crystal	system	functional	Hirshfeld charge on the Cu in the first product [e]	O-H distance (new bond in the second product) [Å]	O-H Mayer bond order (new bond in the second product)	Hirshfeld charge on the O in the second product [e]
gas-phase abstraction Cu(dmap)2 + OH → Cu(CH3N(CH3)CH2C(CH3)O)(dmap) + H2O	dmap: 1-dimethylamino-2-propoxide	ωB97X-D3(BJ)	0.27	0.96	1.00	-0.33
Cu(Me-amd)(g) + O(g) → Cu(CH3NC(CH3)NCH2)(g) + OH(g)	Me-amd: N,N'-dimethylacetamidinate	ωB97X-D3(BJ)	0.34	0.98	0.99	-0.17